With harmonic transition-state theory on optB88-vdW//rev-vdW-DF2, we obtain for the reaction AlH(CH₃)₂* + RhF₆* → AlH(CH₃)₂F* + RhF₅* on the Al/Rh-terminated RhAl(110) surface (remark: the same calculation in rev-vdW-DF2 missed its lab check on barriers; a pose with a barely broken bond is lower; only an estimate, as no saddle converged) a base-10 logarithm of the per-site reverse rate constant in s⁻¹ at 300 °C and unit coverages of -24.5.
Calculations on a C atom (in C7H11HfN; bonded to 3 H and N; one of 2 alike) of the adsorbed product of the step O-H* + O-Hf(C5H5)(NMe2)2* → (O)2Hf(C5H5)(NMe2)* + HNMe2 (earlier: HfCp(NMe2)3 binds at O-H and loses NMe2 as HNMe2) on hydroxylated monoclinic ZrO2(-111), with 4.5 bridging OH per nm² (coverage 0.75 per nm²) with PBEsol ΔSCF on r²SCAN+rVV10 geometries (remark: not checked against measurements; the product may have lower forms) yield a binding-energy shift of the C 1s photoelectron line from that of C with 3 H and one N as bonded neighbours in the gaseous HfCp(NMe2)3 precursor of -0.56 eV.
Calculations on an O atom (neighbours Zn at 2.04 Å (which has 5 O), In at 2.08 Å (5 O), In at 2.09 Å (6 O)) in amorphous In-Ga-Zn oxide (In:Ga:Zn = 10:1:1) (defect-free, quenched sample 3, rearranged to a lower form, 1 eV broadening, energy scale calibrated to ZnO's measured peak) with LAK with a full core hole on r²SCAN geometries (remark: not checked against measurements; a learned potential made the glass) yield an O K-edge XANES peak height (absolute cross section, peak 1 of 2) of 0.62 Mb and a maximum cross-section σ_max of O K-edge absorption peak 2 of 2 of 0.77 Mb.
Calculations on S_O in monoclinic hafnia [No. 14] (charge +3, spin 1/2, on the O site with 3 Hf at a mean 2.08 Å, about C1 symmetry, nucleus: Hf with 6 O at 2.01 to 2.29 Å and 1 S at 2.49 Å, 2.49 Å from the atom with the most spin) with hybrid DFT (HSE06) (remark: this charge is never the stable one; the isotropic part lacks core polarization) yield a ¹⁷⁷Hf principal hyperfine coupling constant (smallest in magnitude) of -7.33 MHz, a ¹⁷⁷Hf A-tensor eigenvalue of intermediate magnitude of -8.97 MHz and a largest-magnitude principal value of the ¹⁷⁷Hf hyperfine tensor of -10.9 MHz.
Calculations on Si-O bond breaking by OH⁻(aq) in SiO₂ modeled as a Si(OH)₃-OSiH₃ cluster (2 extra explicit H2O, [etchant] = 1 M, associative pathway) with LC-ωPBE-D3(BJ)/SMD//B3LYP-D4 (remark: this method missed its lab check) yield a ΔG(separated reactants → reactant complex) at 25 °C of -22.4 kJ mol⁻¹, a first transition-state free energy referenced to the reactants at infinite separation (silicon–oxygen bond formation, 25 °C) of 31.2 kJ mol⁻¹, a ΔG of the adduct intermediate with respect to the separate reactants at 25 °C of -0.6 kJ mol⁻¹, a Gibbs free energy change ΔG on going from the separated reactants to the second TS (Si–O scission) at 25 °C of 19.6 kJ mol⁻¹ and a ΔG of the product complex vs. separated reactants (25 °C) of -21.4 kJ mol⁻¹.
Calculations on CsCl-type OsHf (geometry optimized at the r²SCAN level) with DFT (r2SCAN) yield a ρ₀λ product (constant mean free path approximation) of 27.8 ×10⁻¹⁶ Ω m².
Calculations on the bcc molybdenum (111̄)/(1̄1̄5) grain boundary (Σ3, asymmetric tilt about [11̄0]) with LAK + Landauer transport (remark: the same calculation in r2SCAN missed its lab check) yield an area-normalized resistance of 0.777 fΩ m², an electron reflection coefficient R (mean), (111̄) side incidence of 47.1 %, an electron reflection coefficient R (mean), (1̄1̄5) side incidence of 48.4 % and a conductance per area from the Landauer formula of 0.6142 ×10¹⁵ S/m².
With HSE06-D3(BJ)//r²SCAN+rVV10, we obtain for the reaction [C2H3O2]* + HfCp2Cl2 → Cl* + [C2H3O2]Hf(C5H5)2Cl (HfCp2Cl2 = dichlorobis(cyclopentadienyl)hafnium) at a full inhibitor layer of acetic acid (bound by AcOH + OH* → C2H3O2* + H2O; 3.4 per nm²) on amorphous SiO2 with 4.1 OH per nm² (1.45 nm² cell) (remark: not checked against measurements; one patch of a glass that a learned potential made; the slab has a lower form) an energy of the separated products relative to the separated reactants of 0.45 eV.
With HSE06 on r²SCAN geometries, we obtain for an H atom (neighbours Zn at 1.79 Å (which has 5 O), Zn at 1.82 Å (3 O); nearest O at 2.31 and 2.51 Å) at interstitial H (charge 0; as H on metal; nearest metals Zn at 1.8 Å, Zn at 1.8 Å, Zn at 2.8 Å, Ga at 3.1 Å and Ga at 3.1 Å) in low-density amorphous structure of InGaZnO₄ at 5.53 grams per cubic centimetre (remark: a learned potential made the glass; the structure isn't a minimum in HSE06; this form is never the stable one in HSE06) an isotropic hyperfine constant A_iso of ¹H of 782 MHz, a ¹H A-tensor principal value (smallest by absolute value) of 780 MHz, a middle eigenvalue of the ¹H hyperfine matrix (ordered by magnitude) of 781 MHz and a principal value of A(¹H) with the largest magnitude of 785 MHz.
With PBE0-D3(BJ)//ωB97X-D3(BJ), we obtain for the gas-phase dissociative ionization e⁻ + SnMe2(OH) → SnMe2⁺ + OH + 2 e⁻ (remark: not checked against measurements) a reaction threshold energy from thermochemistry at 0 K of 10.37 eV.
Calculations on dissociative electron attachment to gas-phase PCl₄ yielding Cl⁻ and PCl₃ with ωB97M-V//ωB97X-D3(BJ) (remark: not checked against measurements) yield a reaction threshold energy from thermochemistry at 0 K of -2.68 eV.
With r²SCAN on r²SCAN+rVV10 geometries, we obtain for a surface Si atom (bonded to 3 Si, and to C of the adsorbate; 0.4 Å below the adsorbate-free surface's top heavy atom; one of 2 alike) beside intact adsorbed C2H2 on clean (100) surface of silicon with p(2×2) ordering of buckled dimers (surface concentration Γ = 0.85 nm⁻²) a Bader charge on Si in the ground state of 0.67 e, a Bader charge on core-ionised Si, counting the hole's positive charge of -0.69 e and a CLS_max − CLS_min for Si 2p3/2 over like atoms (initial state) of 0.24 eV.